Calculated properties

[LDA] GaN:Zn,Mo (12.5 and 4.17 cat%, respectively), layered hexagonal structure with the layers fixed flat, zero stress, one Ga40Zn6Mo2N48 special quasirandom structure (SQS) (remark: not checked against measurements): ΔE vs. wurtzite (B4) = 358.8 meV per formula unit